With PET-OMAD-S (machine-learned potential), we obtain for ordered TaTe0.75S1.25 (space group Pm) (remark: doubtful: it includes the strain energy of another functional's geometry) an alloy formation enthalpy from the R3m parent compounds TaS2 and TaTe2 of 6.519 meV/atom.